Relaxed structures from a DFT study of interstitial C near the interface of nitrided SiO2 on the polar faces of 4H-SiC

They can include metastable forms and reference structures, such as a clean host or a free molecule. Learned potentials proposed many of the starting structures, and made any amorphous part.

A periodic cell (C84H3N13O62Si122), relaxed in r2SCAN:
284
Lattice="11.0972 0 0 -0.4268 11.089 0 -0.4669 -0.38 26.8402" pbc="T T T"
C 7.987 0.696 0.577
C 2.024 2.075 0.71
C 0.196 7.96 0.716
C 10.122 2.939 0.829
C 6.319 6.531 0.779
C 3.353 7.328 0.813
N 5.009 1.394 0.936
C 1.213 5.081 0.879
N 8.377 8.793 0.91
N 5.411 9.576 0.906
N 2.465 10.265 0.948
N 10.547 10.976 0.919
N 7.098 3.615 0.99
N 4.2 4.303 0.97
N 9.248 5.83 1.021
Si 9.733 1.134 1.335
Si 4.977 7.852 1.337
Si 2.07 8.508 1.288
Si 10.052 9.293 1.328
Si 7.096 10.001 1.288
Si 1.592 0.322 1.369
Si 6.678 1.912 1.369
Si 3.762 2.619 1.362
Si 0.769 3.357 1.434
Si 5.837 4.79 1.442
Si 2.966 5.622 1.375
Si 8.037 7.081 1.408
Si 4.144 10.762 1.373
Si 8.772 4.145 1.454
Si -0.153 6.263 1.485
C 9.687 1.139 3.238
C 1.986 8.518 3.239
C 10.124 9.25 3.238
C 7.138 10.035 3.218
C 1.581 0.388 3.262
C 6.713 1.862 3.261
C 3.713 2.6 3.266
C 0.749 3.342 3.304
C 8.834 4.095 3.32
C 5.858 4.836 3.315
C 2.889 5.568 3.294
C -0.116 6.295 3.336
C 7.983 7.062 3.293
C 5.034 7.796 3.268
C 4.145 10.742 3.268
Si 6.278 0.142 3.889
Si 3.291 0.877 3.894
Si 0.307 1.613 3.89
Si 8.409 2.358 3.9
Si 5.426 3.099 3.901
Si 2.461 3.85 3.908
Si 10.553 4.569 3.929
Si 7.556 5.337 3.929
Si 4.583 6.08 3.909
Si 1.607 6.8 3.9
Si 9.693 7.543 3.912
Si 6.71 8.304 3.893
Si 3.712 9.006 3.869
Si 0.731 9.741 3.878
Si 8.841 10.492 3.865
C 6.279 0.138 5.799
C 3.291 0.875 5.798
C 0.302 1.61 5.79
C 8.414 2.352 5.799
C 5.433 3.094 5.799
C 2.449 3.835 5.806
C 10.552 4.57 5.815
C 7.56 5.327 5.817
C 4.583 6.063 5.809
C 1.591 6.793 5.807
C 9.691 7.538 5.807
C 6.71 8.286 5.805
C 3.712 9.008 5.791
C 0.727 9.741 5.789
C 8.839 10.484 5.776
Si 1.583 0.371 6.399
Si 9.693 1.112 6.399
Si 6.707 1.86 6.418
Si 3.727 2.6 6.409
Si 0.74 3.336 6.408
Si 8.836 4.085 6.408
Si 5.853 4.825 6.42
Si 2.878 5.565 6.411
Si -0.122 6.306 6.408
Si 7.985 7.051 6.426
Si 4.999 7.786 6.417
Si 2.01 8.515 6.419
Si 10.121 9.26 6.413
Si 7.133 10.001 6.417
Si 4.141 10.729 6.413
C 1.585 0.362 8.291
C 9.692 1.102 8.288
C 6.707 1.859 8.318
C 3.733 2.598 8.298
C 0.737 3.332 8.301
C 8.829 4.084 8.29
C 5.85 4.817 8.319
C 2.878 5.559 8.302
C -0.132 6.305 8.296
C 7.984 7.04 8.327
C 4.994 7.775 8.321
C 2.006 8.509 8.331
C 10.119 9.257 8.319
C 7.129 9.994 8.32
C 4.141 10.724 8.322
Si -0.116 -0.11 8.936
Si 7.988 0.626 8.939
Si 4.998 1.362 8.939
Si 2.035 2.073 8.889
Si 10.094 2.834 8.87
Si 7.132 3.588 8.935
Si 4.144 4.321 8.94
Si 1.165 5.089 8.887
Si 9.268 5.799 8.93
Si 6.272 6.542 8.943
Si 0.293 8.018 8.947
Si 8.413 8.768 8.943
Si 5.421 9.491 8.948
Si 3.289 7.276 8.952
Si 2.431 10.232 8.952
C 10.085 2.826 10.729
C 7.989 0.625 10.846
C 4.993 1.356 10.845
C 2.043 2.056 10.761
C 7.137 3.588 10.84
C 1.163 5.094 10.757
C 9.267 5.79 10.84
C 6.273 6.535 10.849
C 8.414 8.77 10.847
C -0.11 -0.107 10.855
C 4.144 4.315 10.855
C 3.279 7.264 10.871
C 0.279 8.01 10.868
C 5.415 9.476 10.86
C 2.424 10.223 10.876
Si 0.731 3.323 11.154
Si 9.708 1.134 11.445
Si 6.7 1.863 11.445
Si 8.863 4.054 11.439
Si 7.988 7.038 11.435
Si 1.588 0.382 11.505
Si 3.704 2.588 11.461
Si 5.857 4.81 11.469
Si 2.847 5.528 11.473
Si -0.126 6.264 11.47
Si 4.986 7.742 11.493
Si 1.984 8.492 11.48
Si 10.117 9.269 11.478
Si 7.121 9.991 11.46
Si 4.141 10.717 11.465
C 0.733 3.31 12.884
C 6.684 1.869 13.322
C 7.993 7.042 13.311
C 9.726 1.157 13.356
C 3.686 2.594 13.38
C 8.895 4.039 13.377
C 5.887 4.812 13.387
C 2.826 5.486 13.416
C -0.135 6.235 13.429
C 4.967 7.707 13.429
C 1.965 8.479 13.381
C 10.107 9.291 13.409
C 7.114 9.995 13.356
C 4.136 10.696 13.367
C 1.587 0.394 13.528
Si 0.359 1.824 13.912
Si 8.404 2.343 13.941
Si 2.217 3.721 13.888
Si -0.377 4.366 13.897
Si 7.63 5.31 13.904
Si 9.674 7.557 13.947
Si 3.689 8.969 13.933
Si 6.259 0.144 13.95
Si 3.333 0.871 14.016
Si 5.419 3.109 13.99
Si 1.564 6.718 14.005
Si 6.696 8.252 13.978
Si 8.805 10.539 13.962
Si 4.546 5.945 14.056
Si 0.705 9.72 14.086
C 0.753 3.3 15.205
O 7.823 5.444 15.538
H 6.719 8.242 15.462
O 3.642 0.945 15.643
O 8.393 2.167 15.585
O 3.483 8.905 15.57
O 8.574 10.707 15.614
N 6.311 0.381 15.699
O 4.527 5.65 15.705
N 9.509 7.715 15.691
N 5.382 3.082 15.759
N 1.6 6.757 15.798
N 0.711 9.35 15.873
Si 7.929 0.729 16.207
Si 5.068 1.438 16.29
H 0.744 3.253 16.297
Si 2.131 8.384 16.273
Si 8.905 6.264 16.391
O 10.271 5.334 16.541
Si 5.002 4.466 16.737
Si 10.445 8.707 16.723
Si 0.584 6.04 16.945
O 6.096 5.159 17.737
O 7.926 0.836 17.789
O 3.912 3.887 17.839
O 8.245 6.694 17.772
O -0.062 7.446 17.793
O 2.512 8.318 17.818
O 4.915 1.47 17.904
O 9.792 9.537 17.928
O 1.073 5.521 18.423
Si 6.864 6.325 18.539
Si 3.986 2.526 18.738
O 5.981 7.676 18.685
O 0.237 0.601 18.806
O 2.491 1.932 18.903
Si 7.595 0.358 19.287
Si 0.356 6.703 19.337
Si 2.456 8.821 19.339
O 5.982 10.332 19.32
O 2.032 10.372 19.337
Si 9.984 10.433 19.263
Si 1.689 0.707 19.538
Si 5.528 8.822 19.745
O 8.532 10.767 19.794
O 7.441 5.809 19.947
O 1.369 7.759 20.013
O 3.925 8.726 19.963
O 7.415 1.705 20.149
O 4.612 2.684 20.203
O 10.173 6.176 20.154
O -0.386 9.781 20.585
C 3.286 5.507 20.701
Si 8.777 5.492 20.797
O 4.371 5.775 20.845
O 8.897 3.871 20.877
O 1.389 0.854 21.13
O 6.21 8.45 21.146
Si 7.886 2.683 21.366
Si 5.091 2.525 21.74
Si 0.192 10.684 21.846
O 6.494 3.336 21.896
O 5.41 0.998 22.189
O 8.525 6.115 22.241
O 7.559 10.433 22.179
O 8.619 1.832 22.527
Si 6.588 9.195 22.521
O 3.898 3.015 22.679
O 10.492 0.059 22.756
O 1.258 9.946 22.795
Si 8.939 0.324 23.037
O 2.189 7.109 22.999
O 1.829 4.422 23.249
O 5.28 9.752 23.275
O 7.348 8.153 23.441
Si 7.647 6.58 23.514
Si 5.258 0.18 23.589
O 6.284 5.73 23.645
Si 1.328 5.888 23.684
O -0.259 6.076 23.759
Si 3.099 3.643 23.924
O 3.709 0.154 23.968
Si 1.98 10.331 24.208
Si 2.799 7.471 24.534
O 8.612 -0.01 24.595
O 4.38 7.237 24.604
O 4.16 4.586 24.688
O 6.134 0.815 24.802
Si 5.171 5.837 24.824
O 8.494 6.456 24.856
O 2.397 8.964 24.937
O 2.491 2.566 24.955
O 1.447 0.126 25.138
O -0.131 2.123 25.212
Si 9.994 6.032 25.174
O 1.938 6.225 25.171
O 8.226 2.341 25.373
O 9.925 4.441 25.497
Si 7.587 0.833 25.56
Si 1.357 1.654 25.684
Si 9.684 2.887 25.861
O -0.437 7.167 26.143
O 5.993 5.91 26.196
H 0.775 4.719 26.63

A periodic cell (C84H3N13O62Si122, charge +2), relaxed in r2SCAN:
284
Lattice="11.0972 0 0 -0.4268 11.089 0 -0.4669 -0.38 26.8402" pbc="T T T"
C 7.93 0.656 0.574
C 1.967 2.045 0.708
C 3.214 7.273 0.723
C 10.06 2.898 0.834
C 6.244 6.514 0.782
C 0.135 7.944 0.755
N 4.956 1.367 0.922
C 1.151 5.046 0.878
N 8.323 8.773 0.902
N 5.35 9.547 0.88
N 2.398 10.239 0.95
N 10.492 10.955 0.919
N 7.047 3.602 0.976
N 4.141 4.275 0.973
N 9.212 5.819 1.006
Si 9.673 1.103 1.347
Si 4.958 7.848 1.324
Si 9.986 9.283 1.34
Si 7.049 9.983 1.285
Si 1.525 0.31 1.378
Si 6.632 1.889 1.357
Si 3.708 2.577 1.364
Si 0.704 3.315 1.437
Si 2.887 5.498 1.444
Si 7.988 7.067 1.399
Si 1.935 8.545 1.357
Si 4.089 10.748 1.373
Si 8.724 4.12 1.451
Si 5.788 4.764 1.456
Si -0.202 6.242 1.518
C 9.638 1.119 3.238
C 6.669 1.849 3.246
C 4.94 7.77 3.224
C 1.946 8.493 3.246
C 10.076 9.235 3.239
C 7.084 10.016 3.204
C 1.536 0.372 3.261
C 3.669 2.584 3.259
C 0.702 3.324 3.3
C 8.79 4.083 3.311
C 5.812 4.82 3.314
C 2.837 5.555 3.306
C 7.93 7.045 3.276
C 4.1 10.728 3.257
C -0.164 6.277 3.35
Si 6.236 0.134 3.887
Si 3.248 0.865 3.898
Si 0.259 1.597 3.897
Si 8.366 2.346 3.9
Si 5.386 3.081 3.904
Si 2.413 3.82 3.92
Si 10.507 4.55 3.939
Si 7.514 5.322 3.931
Si 4.54 6.056 3.917
Si 1.552 6.782 3.925
Si 9.642 7.532 3.919
Si 6.655 8.289 3.873
Si 3.666 9.006 3.881
Si 0.679 9.735 3.89
Si 8.792 10.479 3.871
C 6.25 0.138 5.787
C 3.264 0.874 5.791
C 0.274 1.607 5.786
C 8.385 2.352 5.791
C 5.406 3.092 5.792
C 2.421 3.833 5.801
C 10.523 4.566 5.814
C 7.532 5.325 5.809
C 4.554 6.063 5.801
C 1.562 6.791 5.809
C 9.658 7.536 5.802
C 6.669 8.281 5.779
C 3.684 9.006 5.784
C 0.699 9.737 5.784
C 8.807 10.48 5.77
Si 1.557 0.372 6.4
Si 9.665 1.112 6.399
Si 6.683 1.861 6.417
Si 3.704 2.601 6.41
Si 0.713 3.335 6.412
Si 8.809 4.085 6.411
Si 5.828 4.824 6.421
Si 2.852 5.563 6.417
Si -0.153 6.304 6.413
Si 7.953 7.05 6.423
Si 4.97 7.785 6.419
Si 1.983 8.516 6.425
Si 10.091 9.259 6.415
Si 7.103 10 6.41
Si 4.118 10.733 6.413
C 1.573 0.375 8.28
C 9.679 1.113 8.28
C 6.698 1.871 8.308
C 3.724 2.612 8.289
C 0.727 3.345 8.294
C 8.818 4.097 8.285
C 5.84 4.829 8.312
C 2.869 5.57 8.296
C -0.143 6.317 8.292
C 7.971 7.053 8.317
C 4.984 7.786 8.313
C 1.996 8.521 8.324
C 10.107 9.268 8.311
C 7.117 10.003 8.306
C 4.132 10.737 8.311
Si -0.125 -0.096 8.931
Si 7.979 0.638 8.932
Si 4.992 1.379 8.931
Si 2.028 2.089 8.881
Si 10.086 2.847 8.866
Si 7.124 3.601 8.932
Si 4.139 4.335 8.939
Si 1.157 5.105 8.885
Si 9.259 5.814 8.929
Si 6.266 6.555 8.941
Si 3.282 7.289 8.948
Si 0.283 8.033 8.944
Si 8.402 8.781 8.939
Si 5.414 9.505 8.942
Si 2.424 10.25 8.942
C 2.052 2.086 10.745
C 10.095 2.85 10.72
C -0.104 -0.083 10.843
C 7.995 0.648 10.836
C 5.003 1.388 10.828
C 7.147 3.612 10.832
C 1.174 5.124 10.751
C 9.277 5.818 10.837
C 6.285 6.56 10.844
C 8.418 8.794 10.84
C 5.423 9.502 10.848
C 4.158 4.342 10.85
C 3.289 7.29 10.86
C 0.286 8.038 10.86
C 2.435 10.256 10.854
Si 0.742 3.351 11.143
Si 9.717 1.159 11.435
Si 6.71 1.889 11.437
Si 8.875 4.079 11.429
Si 8 7.064 11.438
Si 4.154 10.754 11.444
Si 1.599 0.416 11.483
Si 3.715 2.617 11.451
Si 5.876 4.837 11.471
Si 2.864 5.555 11.468
Si -0.112 6.295 11.467
Si 4.999 7.77 11.482
Si 1.998 8.529 11.454
Si 10.121 9.296 11.467
Si 7.128 10.018 11.457
C 0.761 3.349 12.87
C 9.748 1.191 13.344
C 6.708 1.905 13.314
C 8.023 7.079 13.32
C 1.999 8.542 13.345
C 4.166 10.754 13.336
C 3.71 2.635 13.367
C 8.929 4.072 13.357
C 5.93 4.851 13.395
C 2.865 5.526 13.413
C -0.095 6.28 13.438
C 4.995 7.749 13.414
C 10.123 9.328 13.397
C 7.132 10.032 13.356
C 1.613 0.445 13.488
Si 0.383 1.862 13.894
Si 8.43 2.381 13.924
Si 2.244 3.759 13.877
Si -0.344 4.402 13.881
Si 7.687 5.344 13.914
Si 9.707 7.596 13.95
Si 3.73 9.034 13.883
Si 6.281 0.187 13.951
Si 3.358 0.914 14
Si 5.445 3.145 13.977
Si 1.625 6.793 13.968
Si 6.721 8.289 13.979
Si 0.726 9.787 14.027
Si 8.823 10.58 13.954
Si 4.591 5.991 14.054
C 0.778 3.326 15.192
O 8.004 5.453 15.543
H 6.74 8.271 15.464
O 3.554 9.058 15.519
O 3.661 0.984 15.633
O 8.42 2.214 15.569
O 8.598 10.748 15.614
N 6.332 0.429 15.712
N 5.4 3.116 15.742
O 4.634 5.724 15.713
N 1.752 6.919 15.746
N 9.583 7.747 15.716
N 0.739 9.483 15.811
Si 7.956 0.783 16.201
Si 2.194 8.581 16.211
Si 5.077 1.486 16.294
H 0.764 3.274 16.282
Si 9.077 6.26 16.415
O 10.503 5.414 16.597
Si 5.09 4.509 16.712
Si -0.603 8.829 16.669
Si 0.795 6.17 16.885
O 6.272 5.064 17.706
O 0.184 7.649 17.711
O 7.985 0.933 17.788
O 3.975 4.018 17.828
O 2.572 8.678 17.768
O 4.898 1.56 17.916
O 8.484 6.525 17.866
O 9.791 9.578 17.919
O 1.45 5.795 18.36
Si 7.07 6.163 18.556
O 0.54 0.51 18.655
Si 4.032 2.678 18.744
O 6.235 7.539 18.675
O 2.515 2.161 18.988
Si 0.872 7.102 19.142
Si 10.151 10.504 19.2
Si 7.782 0.404 19.283
Si 2.8 9.128 19.288
O 6.418 10.179 19.296
O 2.435 10.661 19.524
Si 1.839 0.841 19.567
Si 5.851 8.721 19.699
O 9.257 0.041 19.817
O 4.255 8.822 19.801
O -0.578 6.664 19.863
O 7.554 5.604 20.003
O 1.776 8.043 20.031
O 7.318 1.623 20.226
O 4.653 2.879 20.213
O -0.259 9.785 20.516
C 10.413 5.923 20.901
O 1.33 0.945 21.115
Si 8.606 5.219 21.141
O 6.36 8.246 21.147
O 8.866 3.64 21.18
Si 7.774 2.474 21.528
O 0.397 5.771 21.563
Si 4.996 2.614 21.765
Si 0.231 10.706 21.805
O 6.457 3.282 22.032
O 5.238 1.062 22.16
O 7.745 10.115 22.212
O 8.297 5.984 22.484
Si 6.578 9.051 22.524
O 8.445 1.562 22.654
O 3.791 3.164 22.673
O 1.325 9.965 22.729
O 10.537 0.002 22.766
O 5.237 9.776 23.029
Si 8.976 0.103 23.102
Si 0.885 5.729 23.213
O 1.553 4.298 23.386
Si 5.224 0.161 23.51
O 1.967 6.865 23.489
O 7.06 8.029 23.64
Si 7.434 6.482 23.749
O 6.128 5.544 23.752
O -0.474 6.077 23.921
O 3.712 0.143 24.012
Si 2.935 3.63 23.952
Si 1.966 10.345 24.182
O 4.326 7.26 24.513
O 8.636 -0.188 24.665
O 6.16 0.689 24.725
O 3.847 4.676 24.759
Si 2.755 7.473 24.784
Si 4.982 5.811 24.851
O 2.356 8.997 24.94
O 2.453 2.486 24.96
O 1.385 0.092 25.104
O 8.315 6.423 25.078
O -0.18 2.092 25.211
Si 9.822 5.973 25.344
O 8.19 2.223 25.358
Si 7.574 0.711 25.544
O 9.8 4.368 25.524
Si 1.297 1.602 25.685
Si 9.616 2.805 25.869
O 2.417 6.665 26.146
O 5.819 5.886 26.209
O -0.454 7.109 26.196
H 0.721 4.683 26.627

A periodic cell (C84H3N13O62Si122, charge +2), relaxed in r2SCAN:
284
Lattice="11.0972 0 0 -0.4268 11.089 0 -0.4669 -0.38 26.8402" pbc="T T T"
C 7.936 0.648 0.579
C 1.967 2.052 0.69
C 3.208 7.273 0.715
C 0.115 7.951 0.744
C 10.053 2.903 0.826
C 6.234 6.514 0.773
N 4.954 1.371 0.92
C 1.138 5.054 0.865
N 8.316 8.777 0.903
N 5.346 9.55 0.88
N 2.394 10.246 0.944
N 10.488 10.961 0.916
N 7.043 3.605 0.969
N 4.135 4.28 0.969
N 9.198 5.831 0.999
Si 9.67 1.108 1.349
Si 6.631 1.89 1.349
Si 4.951 7.85 1.319
Si 1.927 8.55 1.34
Si 9.978 9.289 1.341
Si 7.044 9.985 1.291
Si 1.523 0.318 1.371
Si 3.705 2.582 1.358
Si 0.698 3.322 1.424
Si 8.718 4.126 1.445
Si 2.878 5.502 1.438
Si 7.976 7.073 1.399
Si 4.086 10.753 1.371
Si 5.783 4.767 1.452
Si -0.213 6.25 1.51
C 9.636 1.126 3.239
C 6.668 1.854 3.242
C 4.937 7.774 3.221
C 1.942 8.498 3.236
C 10.071 9.242 3.239
C 7.08 10.02 3.208
C 1.533 0.38 3.256
C 3.666 2.589 3.255
C 0.699 3.33 3.292
C 8.786 4.09 3.306
C 5.808 4.824 3.311
C 2.832 5.559 3.301
C -0.169 6.284 3.344
C 7.923 7.05 3.276
C 4.096 10.733 3.256
Si 6.233 0.14 3.886
Si 3.245 0.871 3.896
Si 0.258 1.604 3.895
Si 8.363 2.353 3.898
Si 5.383 3.085 3.901
Si 2.409 3.825 3.916
Si 10.504 4.556 3.935
Si 7.51 5.327 3.93
Si 4.536 6.06 3.915
Si 1.548 6.787 3.92
Si 9.637 7.538 3.918
Si 6.65 8.293 3.876
Si 3.662 9.01 3.877
Si 0.676 9.741 3.885
Si 8.788 10.485 3.873
C 6.249 0.145 5.787
C 3.263 0.881 5.79
C 0.273 1.615 5.785
C 8.385 2.36 5.79
C 5.405 3.099 5.791
C 2.419 3.84 5.8
C 10.521 4.573 5.811
C 7.53 5.33 5.81
C 4.552 6.068 5.801
C 1.56 6.798 5.807
C 9.656 7.542 5.802
C 6.667 8.287 5.782
C 3.682 9.012 5.783
C 0.698 9.743 5.782
C 8.806 10.487 5.772
Si 1.556 0.38 6.399
Si 9.664 1.12 6.399
Si 6.683 1.868 6.417
Si 3.703 2.609 6.41
Si 0.712 3.343 6.412
Si 8.808 4.092 6.413
Si 5.827 4.83 6.424
Si 2.851 5.569 6.418
Si -0.154 6.311 6.414
Si 7.952 7.055 6.426
Si 4.969 7.79 6.422
Si 1.982 8.521 6.425
Si 10.09 9.265 6.416
Si 7.102 10.006 6.412
Si 4.118 10.739 6.412
C 1.573 0.383 8.28
C 9.68 1.121 8.28
C 6.7 1.879 8.309
C 3.725 2.622 8.29
C 0.728 3.355 8.296
C 8.82 4.105 8.29
C 5.841 4.837 8.318
C 2.87 5.577 8.301
C -0.142 6.324 8.295
C 7.972 7.058 8.321
C 4.986 7.791 8.318
C 1.997 8.527 8.326
C 10.107 9.273 8.313
C 7.117 10.009 8.308
C 4.133 10.745 8.31
Si -0.125 -0.09 8.93
Si 7.98 0.645 8.934
Si 4.993 1.388 8.93
Si 2.029 2.099 8.88
Si 10.089 2.855 8.869
Si 7.126 3.609 8.938
Si 4.141 4.345 8.949
Si 1.159 5.115 8.893
Si 9.262 5.823 8.938
Si 0.285 8.039 8.948
Si 8.401 8.786 8.942
Si 5.415 9.512 8.944
Si 2.426 10.257 8.94
Si 6.27 6.561 8.951
Si 3.284 7.296 8.954
C 2.055 2.098 10.743
C 10.1 2.858 10.723
C -0.104 -0.079 10.842
C 7.997 0.655 10.837
C 5.005 1.4 10.827
C 7.151 3.621 10.839
C 1.181 5.136 10.762
C 8.414 8.797 10.844
C 5.425 9.509 10.85
C 4.164 4.356 10.868
C 9.285 5.828 10.851
C 6.294 6.566 10.86
C 3.294 7.298 10.869
C 0.289 8.046 10.866
C 2.438 10.266 10.85
Si 0.746 3.362 11.148
Si 9.72 1.165 11.434
Si 6.713 1.896 11.44
Si 8.881 4.087 11.435
Si 4.159 10.765 11.439
Si 1.601 0.427 11.473
Si 3.717 2.627 11.455
Si 5.887 4.846 11.493
Si 2.868 5.569 11.491
Si -0.103 6.306 11.487
Si 8.008 7.071 11.463
Si 5.006 7.776 11.491
Si 2.003 8.54 11.456
Si 10.113 9.297 11.466
Si 7.128 10.025 11.46
C 0.77 3.363 12.876
C 9.751 1.196 13.341
C 6.712 1.912 13.316
C 2.004 8.562 13.347
C 4.174 10.767 13.327
C 3.713 2.644 13.371
C 8.942 4.077 13.355
C 5.951 4.859 13.43
C 8.038 7.086 13.36
C 5.005 7.754 13.425
C 10.105 9.326 13.391
C 7.132 10.04 13.361
C 1.612 0.458 13.462
C 2.871 5.544 13.456
C -0.078 6.293 13.475
Si 0.386 1.869 13.889
Si 8.436 2.389 13.918
Si 2.247 3.766 13.894
Si -0.334 4.407 13.894
Si 3.744 9.048 13.872
Si 6.285 0.196 13.959
Si 3.357 0.919 13.988
Si 5.448 3.147 13.987
Si 7.725 5.347 13.956
Si 1.64 6.829 14.017
Si 9.724 7.598 13.999
Si 6.728 8.3 13.996
Si 0.7 9.808 13.981
Si 8.821 10.589 13.956
Si 4.607 5.998 14.086
C 0.772 3.312 15.198
H 6.745 8.292 15.482
O 3.59 9.098 15.508
O 3.653 0.971 15.621
O 8.421 2.233 15.561
O 8.149 5.432 15.573
O 8.595 10.761 15.612
N 6.337 0.439 15.726
N 5.385 3.103 15.75
O 4.667 5.726 15.749
N 0.678 9.548 15.736
N 1.771 7.053 15.802
N 9.659 7.721 15.8
Si 7.966 0.804 16.204
Si 2.169 8.766 16.158
Si 5.06 1.475 16.3
H 0.753 3.263 16.287
Si 9.201 6.215 16.495
Si 5.129 4.494 16.73
O -0.435 5.442 16.726
Si -0.541 8.846 16.703
Si 0.912 6.273 17.006
O 2.329 9.34 17.643
O 6.376 4.989 17.672
O 8.045 0.992 17.788
O 4.841 1.538 17.915
O 4.055 4.035 17.894
O 0.343 7.681 17.942
O 9.869 9.63 17.923
O 8.598 6.413 17.961
O 1.774 5.875 18.355
O 0.896 0.383 18.622
Si 7.149 6.053 18.582
O 6.308 7.408 18.717
O 4.698 9.437 18.722
Si 4.09 2.691 18.803
Si 3.145 9.516 18.999
Si 8.092 0.345 19.249
O 2.561 2.288 19.181
Si 1.436 7.221 19.209
O 7.18 9.904 19.164
Si -0.703 10.514 19.172
Si 6.016 8.829 19.4
Si 1.996 0.886 19.7
O 3.183 -0.23 19.779
O 9.626 0.314 19.753
O 2.586 8.171 19.761
O 7.54 5.491 20.056
O 4.818 2.81 20.233
O 7.339 1.31 20.29
O -0.102 9.678 20.467
O 10.176 5.614 20.715
O 0.902 6.76 20.7
O 8.896 3.383 20.944
O 5.754 8.619 20.968
Si 8.631 4.949 21.08
O 1.28 0.899 21.17
C 0.127 5.968 21.336
Si 7.849 2.262 21.5
Si 5.08 2.501 21.795
Si 0.268 10.592 21.814
O 6.573 3.095 22.064
O 7.66 10.046 22.118
O 5.241 0.937 22.212
Si 6.434 9.02 22.371
O 8.38 5.474 22.543
O 8.596 1.444 22.648
O 3.869 3.11 22.662
O 1.396 9.923 22.743
O 10.515 -0.308 22.758
O 7.071 7.718 23.015
Si 8.96 -0.07 23.073
O 1.586 4.288 23.218
Si 0.859 5.715 23.154
O 5.317 9.696 23.305
O 1.946 6.844 23.481
Si 5.234 0.106 23.611
Si 7.448 6.284 23.583
O 6.112 5.413 23.758
Si 2.938 3.615 23.877
O -0.459 6.012 23.953
O 3.722 0.106 24.107
Si 1.968 10.314 24.221
O 4.326 7.22 24.479
O 8.56 -0.316 24.632
O 3.805 4.665 24.728
O 6.142 0.735 24.791
Si 4.973 5.77 24.838
Si 2.752 7.437 24.771
O 2.425 2.486 24.889
O 8.291 6.528 24.93
O 2.337 8.956 24.975
O 1.358 0.09 25.089
O -0.169 2.147 25.198
O 8.228 2.147 25.326
Si 9.754 5.99 25.326
Si 7.584 0.661 25.542
O 9.659 4.385 25.525
Si 1.295 1.611 25.66
Si 9.602 2.809 25.858
O 2.432 6.632 26.141
O 5.806 5.866 26.201
O -0.512 7.117 26.187
H 0.706 4.7 26.612
